a 4-layer stack of MoSe2 in AbA BcB CaC AbA stacking, sites lettered from the bottom, anions in capitals, doped by two symmetric gates, carriers at 300 K, atoms held fixed by LDA (remark: not checked against measurements) -> layer-resolved hole fraction (layer 1 from the bottom, nh = 3×10¹³ cm⁻²) 0.09, layer-resolved hole fraction (layer 2 from the bottom, nh = 3×10¹³ cm⁻²) 0.25, layer-resolved hole fraction (layer 3 from the bottom, nh = 3×10¹³ cm⁻²) 0.40, layer-resolved hole fraction (layer 4 from the bottom, nh = 3×10¹³ cm⁻²) 0.25, layer-resolved hole fraction (layer 1 from the bottom, nh = 1×10¹³ cm⁻²) 0.04, layer-resolved hole fraction (layer 2 from the bottom, nh = 1×10¹³ cm⁻²) 0.23
clean Cu(111), bis(ethylcyclopentadienyl)ruthenium adsorbed on a full inhibitor layer of pivalic acid (bound by tBuCOOH → C5H9O2* + ½ H2; 3.4 per nm²), 1.48 nm² cell, gas at 10 Pa by transition-state theory on r²SCAN+rVV10 (remark: not checked against measurements; with estimated vibrations) -> log10 of the fractional coverage of physisorbed or chemisorbed intact molecules in equilibrium with the gas at 250 °C, not counting reactions -9.9